crystal  case  theory  remark  avg. ⁷¹Ga QCC magnitude (C_Q, all sites) [MHz]  ⟨abs(C_Q)⟩ of ⁷¹Ga over the 20 sites with 4 Ga–O bonds each [MHz]  ⟨abs(C_Q)⟩ of ⁷¹Ga over the 4 sites with 5 Ga–O bonds each [MHz]
amorphous InGaZnO4  24 Ga atoms, defect-free, quenched sample 3  HSE06 on r2SCAN geometries  such values missed their lab check; a learned potential made the glass  17.1  17.2  16.3